| Crystal | Symmetry | Case | Functional | Remark | Phonon frequency at 50% cumulative lattice thermal conductivity [THz] | Phonon mean free path (MFP) at which cumulative κ reaches 50% of the total [nm] |
|---|---|---|---|---|---|---|
| 3C-SiC | F-43m | Cuᵢ, charge state +1, free-carrier scattering neglected, defect concentration 1 × 10²⁰ cm⁻³, T = 300 K, RTA | r2SCAN + T-matrix and Boltzmann transport | this method missed its lab check on dopants that give free carriers; the defect's scattering is probably a little low; may not be converged in the phonon mesh | 2.3 | 1400 |